Task: estimate the ωB97X-D3(BJ) result for the gas-phase insertion Si(CH3)3(N(CH3)2) + SiHCl → CH3N(CH3)Si(CH3)2SiHClCH3.
Answer: Hirshfeld charge on the less positive Si at the reaction site in the product 0.24 e and Hirshfeld charge on the more positive Si at the reaction site in the product 0.31 e